N12 run on As2O2Se (I4/mmm) finished: atomic volume = 13.8 Å³ per atom
GGA-PBEsol run on CaZr2Ni2 (I4/mmm) finished: wavenumber of the lowest-lying optical phonon at the Brillouin zone centre (negative if imaginary) = 115.4 1/cm